Calculated properties

formula; theory; log10 of the forward rate constant in s⁻¹ (200 °C); log10 of the forward rate constant in s⁻¹ (300 °C); log10 of the forward rate constant in s⁻¹ (400 °C); log10 of the backward rate constant in s⁻¹ (300 °C, per site at unit coverages)
splitting of CH₃NH* into co-products CH₃* and NH* on the (111) face of molybdenum; harmonic transition-state theory on RPBE//rev-vdW-DF2; -3.2; -0.3; 1.7; -3.9